HSE gives a (100) slab of Mg2LaZn4 (I4/mmm) (d_slab = 3.5 Å) a theoretical band gap of 0.00 eV. SOGGA predicts that MnAu6Cd2 (C2/m) (remark: not the ground state) has a theoretical band gap of 0.00 eV.